tetragonal GaInTe2 (P4/mmm), at p = 1.5 GPa | DFT-r2SCAN | volume 27.1 Å³/atom